DFT results

| compound | symmetry | method | result |
|---|---|---|---|
| Li8NbO6 | P-1 | r2SCAN meta-GGA | largest sphere-integrated spin magnetic moment 0.45 μB |
| Ag2 O7 P2 | C2/c, #15 | r2SCAN meta-GGA | elastic stiffness C46 11.6 GPa |